Calculated properties

r2SCAN+rVV10 run on Cl2 on the clean wurtzite ZnO(10-10) surface, coverage 0.75 per nm², intact (remark: at best metastable, as a reacted form is lower in r2SCAN+rVV10) finished: shortest bond length between an Cl atom of the adsorbate and an Zn atom of the surface = 2.51 Å, largest change in chlorine-chlorine bond length on adsorption = 0.126 Å